Calculated properties

the reaction HfCpNCl2* + H* → HfCpNCl* + HCl* on Hf/N-terminated HfN(100) | optB88-vdW//rev-vdW-DF2 (remark: the same calculation in rev-vdW-DF2 missed its lab check; freeing the products takes more than this barrier; only an estimate, as no saddle converged; a reactant or product has no intact minimum) | Ea relative to separately adsorbed reactants 2.15 eV
IrO2 (P42/mnm), Os on Ir's site, rich limits set by the pure elements or spontaneous vacancies, ignoring other compounds | PBEsol on r²SCAN geometries (remark: not checked against measurements) | defect formation energy of dissolved Os, Ir-rich chemical potentials, bulk Os reference -0.50 eV | defect formation energy of dissolved Os, O-rich chemical potentials, bulk Os reference -3.16 eV
zinc-blende InP, pair made of a substitutional tin impurity at the indium site and hydrogen at an interstitial site, charge 0, C3v symmetry, atom: the defect's H, with 1 P as neighbours | r2SCAN | largest principal self-force constant with all other atoms frozen 17.7 eV/Å² | on-site force constant along the intermediate principal axis (all other atoms fixed) 2.16 eV/Å² | self-force constant along the softest principal axis with the rest of the lattice frozen 2.16 eV/Å² | H − D isotopic difference in harmonic zero-point vibrational energy (ZPVE) 67 meV
reaction Rh(MeCp)(chd)* + O* → Rh(MeCp)* + cyclo[CH(O)CH2CH2CHCHCH]* on Rh(111) precovered with 7.6 O per nm², 1.57 nm² cell, chd: 1,3-cyclohexadiene | harmonic transition-state theory on RPBE//rev-vdW-DF2 (remark: includes a transfer of charge that depends on the cell, and is probably overstated; the layer has a lower arrangement that the search missed; the layer rearranges into a higher form than its reference, and a lower one may exist; the search may have missed a lower arrangement of the layer; the path may rise further; only an estimate, as no saddle converged; may be too fast, as any rise to the separated fragments isn't counted) | log10 of the forward rate constant in s⁻¹ at 200 °C, per site at unit coverages -8.4 | log10 of the forward rate constant in s⁻¹ at 300 °C, per site at unit coverages -4.7 | log10 of the forward rate constant in s⁻¹ at 400 °C, per site at unit coverages -2.2
hydroxylated α-Al2O3(0001), with 15.3 bridging OH per nm², reaction O-H* + Ni(acac)2 → O-Ni(acac)* + Hacac (first ligand exchange), 1.37 nm² cell | r²SCAN+rVV10 (remark: this method missed its lab check on barriers; a spin crossing wasn't calculated; a structure isn't fully relaxed) | activation barrier from the adsorbed state 0.95 eV | Ea,overall incl. desorption (largest energy increase from any state to a later one) 1.83 eV
β-Si3N4 (P63/m, No. 176), substitutional palladium impurity at the silicon site, charge +1, spin 1/2, about Cs symmetry, nucleus: Si with 4 N at 1.71 to 1.75 Å, 3.13 Å from the atom with the most spin | HSE06 | Voronoi spin population of the atom 0.002 electrons | s-orbital spin population in the atom's PAW sphere 0.001 electrons | atomic p spin population ρp (PAW sphere) 0.003 electrons | Nd↑ − Nd↓ in the atom's PAW sphere 0.001 electrons
N2H4* on CO-precovered Ir(111), 7.8 CO nm⁻², 1.03 nm² cell | rev-vdW-DF2 (remark: this method missed its lab check on clean surfaces; the layer rearranges into a higher form than its reference, and a lower one may exist) | adsorption energy E_ads (negative = bound) -1.49 eV | adsorption energy difference from the bare surface (positive if weaker) 0.23 eV
reaction Al(Me-amd)I* → AlI* + Me-amd* on Al/Cu-terminated η2-CuAl(001) (axes b < c < a), Me-amd: N,N'-dimethylacetamidinate | harmonic transition-state theory on optB88-vdW//rev-vdW-DF2 (remark: the same calculation in rev-vdW-DF2 missed its lab check on barriers; the saddle has no imaginary mode on a rigid slab) | lg(k_fwd/s⁻¹) at 200 °C 3.3 | lg(k_fwd/s⁻¹) at 300 °C 5.1 | lg(k_fwd/s⁻¹) at 400 °C 6.5 | lg(k_rev/s⁻¹) at 300 °C, site-normalised, unit coverages 6.9
Ru-Ti compound RuTi (Pm-3m, No. 221), silicon diffusion via vacancies, on Ti's site, paired with a vacancy of Ti | RPBE on r²SCAN geometries (remark: not checked against measurements; an upper bound; activation energies built on it missed their lab check) | activation energy for migration in three dimensions 2.51 eV | energy of the highest solute–vacancy exchange transition state above the lowest-energy solute–vacancy pair 1.66 eV
cubic Y2O3 (Ia-3, No. 206), pair made of a substitutional fluorine impurity at the oxygen site and a substitutional fluorine impurity at the oxygen site, charge -1, spin 1/2, about C1 symmetry, nucleus: F with 4 Y at 2.33 to 2.42 Å, 1 F at 2.49 Å and 4 O at 2.58 to 2.65 Å, part of the defect, 4.5 Å from the atom with the most spin | r²SCAN on HSE06 geometries (remark: in a test radical the isotropic part was over 25% off the all-electron value) | ¹⁹F isotropic hyperfine interaction A_iso 0.29 MHz | axial component b of the fluorine-19 hyperfine interaction (A∥ = a_iso + 2b) 0.28 MHz
amorphous In-Zn oxide (In:Zn = 5:1), O atom (bonded to 4 In; 2.99 Å from the defect) at interstitial H (charge +1; as a hydroxyl; nearest metals In at 2.6 Å, In at 2.8 Å, In at 2.9 Å, In at 2.9 Å and In at 3.1 Å) | HSE06 on r²SCAN geometries (remark: such values missed their lab check; a learned potential made the glass) | ¹⁷O NMR quadrupolar coupling parameter C_Q 3.59 MHz
an extra Ge atom in amorphous ZrB2, relaxed from the largest voids, mean over sites | r2SCAN (remark: a learned potential made the glass) | atoms-in-molecules (AIM) charge on Ge at the saddle of the easiest diffusion jump -0.56 e | VB(Ge) at the TS of the lowest-Ea hop 18.1 Å³ | on-site magnetic moment of germanium at the saddle point of the lowest-activation-energy hop 0 μ_B | nearest-neighbour distance of Ge at the saddle point of the lowest-barrier hop 2.07 angstrom
Mg segregated at the Σ9 (114)[1-10] symmetric tilt grain boundary in fcc Cu, one solute atom per 1.08 nm² | PBEsol (remark: only its sign in r2SCAN was checked against measurements) | Rice-Wang strengthening energy per solute atom (positive = strengthening, negative = embrittling), solute left at its as-cleaved site -0.15 eV
Si2H6* + Br* → SiH3SiH2* + HBr* on TaSi2(10-12) (Si termination, precovered with 7.9 Br per nm²), 1.53 nm² cell | RPBE//rev-vdW-DF2 (remark: the layer has a lower arrangement that the search missed; the barrier may be too high, as the path starts above the reactants' lowest state; the surface itself rearranges; the layer rearranges into a higher form than its reference, and a lower one may exist; may include a further rebuilding of the surface; the clean surface was searched harder than the layer; it binds differently on the clean surface) | ETS(covered) − ETS(clean), both relative to the gas phase 3.52 eV
rhombohedral LaAlO3 (R-3c), Ca on La's site next to N on O's site, in its lowest form at each charge | r2SCAN (remark: rough, as the host's stress is far from linear; depends on the cell's size; not checked against measurements) | lowest principal elastic dipole moment at charge +4 and EF = Ev (positive sign: defect expands the lattice) 0.9 eV | intermediate principal double-force moment of the defect (elastic dipole, positive = expansive), charge +4, Fermi level at the top of the valence band 17.5 eV | largest eigenvalue of the defect force-dipole tensor at charge +4, with the Fermi level at the valence band edge (positive when the defect expands the lattice) 29.9 eV
planar-constrained hexagonal h-AlN with 16.7% of the cations replaced by Ca and 16.7% by Si, clamped to the wurtzite phase's (0001) plane at -2% biaxial strain, one quasi-random Al32Ca8Si8N48 cell | LDA (remark: not checked against measurements) | total energy difference with respect to the wurtzite-phase film 553.8 meV per formula unit
bare, unpassivated (110) In0.5Ga0.5As, C atom (bonded to 3 H and N; one of 4 alike) of intact adsorbed SiMe2(NMe2)2, coverage 0.69 per nm² | PBEsol ΔSCF on r²SCAN+rVV10 geometries (remark: its lab check passed, but had no case like this; the alloy is an ordered stand-in) | C 1s binding energy (referenced to the vacuum level of the adsorbate-free surface, calibrated to one measured line) 290.76 eV
solid LiMg(hmds)3, molecular crystal, space group P-1, 2 formula units per primitive cell | r²SCAN-D4//rev-vdW-DF2 (remark: the same calculation in rev-vdW-DF2 missed its lab check on differences between like compounds) | E_sub (no ZPE or thermal corrections) 128.4 kJ/mol | sublimation enthalpy at 298 K, estimated as the static lattice energy magnitude minus 2RT 123.4 kJ/mol | DFT-D4 dispersion term in the electronic sublimation energy 98.9 kJ/mol
amorphous Ga-Zn oxide (Ga:Zn = 2:1), O atom (bonded to 2 Ga and 1 Zn; 3.32 Å from the defect) at an O vacancy (charge +2; the missing O was bonded to 3 Ga; nearest metals Ga at 2.5 Å, Ga at 3.3 Å, Zn at 3.3 Å, Zn at 3.4 Å and Ga at 3.5 Å) | r2SCAN (remark: not checked against measurements; a learned potential made the glass; includes a lasting rearrangement of the glass; without the cell's charged background, about 0.2 eV higher per unit of positive charge; with the core hole its sign may differ) | O 1s XPS binding energy shift (initial-state approximation) referenced to the mean of all O sites in the defect-free film 0.25 eV | initial-state oxygen 1s core-electron binding energy minus that of the same atom without the defect 0.48 eV
suspended 4-cation-layer-thick TiO2 membrane cut parallel to the (101) plane of anatase (I41/amd), 2×1 cell, with 1 × (O replaced by 2 Cl) on each face per 39 Å² cell | PBEsol on r²SCAN+rVV10 geometries (remark: not checked against measurements; these methods wrongly put other TiO2 phases below rutile) | energy with respect to rutile-structured (P42/mnm) bulk and isolated gas-phase HCl and H2O at 0 K 18.4 meV per cation | energy of the parent bulk crystal relative to bulk rutile (P42/mnm) -63.4 meV per cation
amorphous HfO2 with 6.7 OH per nm², N atom (bonded to 2 C and Mo, and to Hf of the surface) of intact adsorbed Mo(NMe2)4, coverage 0.84 per nm² | r²SCAN+rVV10 (remark: one small patch, and a learned potential made the glass; a lower magnetic state wasn't used; at best metastable, as a reacted form is lower) | d_min(N–C) 1.47 angstrom | largest bonded N–C distance 1.48 angstrom | N–Mo bond length 2.22 angstrom | adsorbate–surface N–Hf bond length 2.38 angstrom | Δz above the uppermost heavy atom of the adsorbate-free surface -0.8 angstrom
monoclinic ZrO2 (P21/c), As on O's site, on the O site with 3 Zr neighbours at a mean 2.09 Å, net spin 0 μB at charge +7 and 1 μB at charge +6 | HISS + one-dimensional multiphonon theory with HSE06 coupling (remark: it has rearranged away from the named sites; one charge is never the lowest (negative U); an unsure charge correction; the carrier changes its orbital on the way; one vibration describes it poorly; from an extrapolated curve; near or past the s-wave limit, so it only shows fast capture; depends on where the coupling is taken; such values missed their lab check badly, and real capture can be far faster) | direct NMP electron capture cross section, 300 K, charge state +7 8.1e-13 cm²
bare ZnO(10-10) in the wurtzite structure, ordered monolayer of the thiol C12H23F3S (R-SH → RS* + H*, R = 12,12,12-trifluorododecyl, H* on a surface anion), 2.39 molecules per nm², 2 per cell | rev-vdW-DF2 (remark: this kind of calculation missed its lab check; such changes were mostly too negative) | ΔWF upon coating (vacuum-level offset, band bending not included) -0.74 eV
low-density a-InGaZnO4 model with ρ = 5.24 g·cm⁻³, O atom (bonded to 1 Ga and 2 Zn; 2.70 Å from the defect) at an O vacancy (charge +2; the missing O was bonded to 1 In and 2 Ga; nearest metals Ga at 2.0 Å, In at 2.6 Å, Zn at 2.8 Å, Ga at 2.8 Å and Ga at 3.2 Å) | LAK on r²SCAN geometries (remark: such values missed their lab check; a learned potential made the glass; includes a lasting rearrangement of the glass) | ¹⁷O NMR quadrupolar coupling parameter C_Q 4.75 MHz
Q³ α-cristobalite SiO2(101) surface (4.9 SiOH nm⁻²), band of the O-H stretch of hydrogen-bonded OH bonded to Hf and Si (one mode per cell) at the reacting site before the step O-HfCl3* + iPrOH → O-HfCl2(OiPr)* + HCl (earlier: HfCl4 binds at O-H and loses Cl as HCl), 1.6 nm² cell | r²SCAN+rVV10 (remark: such values missed their lab check in r2SCAN+rVV10) | ω_harm 3537 cm-1 | harmonic wavenumber after deuteration (H → D) 2576 cm-1
a single P adatom on bare AlN(10-10) | transition-state theory on PBEsol with r²SCAN+rVV10's prefactor (remark: the same calculation in r2SCAN+rVV10 missed its lab check on barriers) | single-path hopping rate in the most favorable direction at 25 °C 6.5e-06 s⁻¹ | single-path hopping rate in the most favorable direction at 100 °C 0.027 s⁻¹ | single-path hopping rate in the most favorable direction at 250 °C 370 s⁻¹ | single-path hopping rate in the most favorable direction at 400 °C 72000 s⁻¹
ZrO2:(Al,Cl) in the polar Pca2₁ phase, 3.12% cation-site Al and 1.56% anion-site Cl, stress-free, one quasi-random Zr31AlO63Cl cell, uniform polarization reversal with the polar and spacer layers swapping roles | HSE06 on r²SCAN+rVV10 geometries | theoretical band gap (at the transition state) 5.70 eV
HfZrO4 (Pc), interstitial O, net spin 1 μB at charge +1 and 0 μB at charge 0 | r2SCAN (remark: one charge is never the lowest (negative U)) | generalised configuration coordinate offset ΔQ between the +1 and 0 charge states 2.34 amu^½ Å | peak atomic displacement for the +1/0 charge-state pair 0.20 angstrom
tantalum nitride TaN (P-62m, No. 189), cobalt interstitial migration | optB86b-vdW on r²SCAN geometries (remark: not checked against measurements) | Em along [001] 1.71 eV | activation energy for migration in three dimensions 2.82 eV
gas-phase dissociative ionization e⁻ + SbH(NEtMe)2 → Sb(NEtMe)2⁺ + H + 2 e⁻ | ωB97M-V//ωB97X-D3(BJ) (remark: not checked against measurements) | thermochemical threshold Eth(0 K) 8.66 eV
Si(111) with a single fluorine atom chemisorbed on each first-layer silicon atom, etch step Cl2(g) → Cl (on a further Si) + Cl (on a further Si), with the surface's Si-Si and Si-Si parted, and Si-F formed (the first reaction of Cl2 near the Si-Si back bond of (*Si)SiF3; once the site has reacted with 2 F2), 1.15 nm² cell | r²SCAN+rVV10 (remark: an adsorbed atom starts beneath the surface) | scissile Cl–Cl bond length in the transition-state geometry 2.55 angstrom
amorphous In-Ga-Zn oxide (In:Ga:Zn = 3:1:2), Ga atom (bonded to 5 O; 3.90 Å from the defect) at an O vacancy with one H 3.3 Å away (charge -1; as H on metal; the missing O was bonded to 3 In and 1 Zn; the metals nearest to the vacant site are In at 1.7 Å, In at 2.1 Å, In at 2.5 Å, In at 2.7 Å and Zn at 3.7 Å) | r2SCAN (remark: such values missed their lab check; a learned potential made the glass; it may ionize in a larger cell; metals trap two of the electrons, and in HSE06 such forms are almost never as stable as charge +1) | ⁷¹Ga quadrupole coupling constant (C_Q) -20.0 MHz | EFG tensor asymmetry 0.81